DFT results

* cubic boron arsenide (F-43m), Ni interstitial, electrically neutral: HSE06 (partly with r2SCAN force constants) + T-matrix (remark: not checked against measurements) resonant phonon-scattering frequency 2.1 THz